Simulation summary

[HISS] C1 N2 Ti9 Zn3 in P-3m1, no. 164 (remark: doubtful: it includes the strain energy of another functional's geometry): formation energy referenced to the Pm-3m phases of Ti3ZnN and Ti3ZnC = -1.085 meV atom⁻¹